formula & space group & theory & net moment [μB/atom] \\
\hline
monoclinic WAs$_{2}$Te$_{2}$O$_{10}$ & C2/c & r2SCAN+rVV10 & 0.0 \\
Cu2Au6Ga & P42/mnm & r2SCAN meta-GGA & 0.0 \\
orthorhombic Fe$_{2}$Co$_{5}$Ge & Pbam & r2SCAN meta-GGA & 1.7 \\
trigonal lead(II) bromide (PbBr$_{2}$) & P$\bar{3}$m1 & r2SCAN+rVV10 & 0.0 \\